Computed values

r2SCAN gives SnGePb3 [Cm] a D(E) averaged from about 0.2 eV below to about 0.2 eV above EF of 0.207 states/eV per atom.
r2SCAN gives Ti₂InN MAX phase (+1.5% uniaxial strain parallel to [0001]) a D(E) averaged from about 0.2 eV below to about 0.2 eV above EF of 0.503 states/eV per atom, a ΔE vs. the undeformed cell of 1.775 meV per atom and a stress along the uniaxial loading direction (positive for tension) of 2.957 GPa.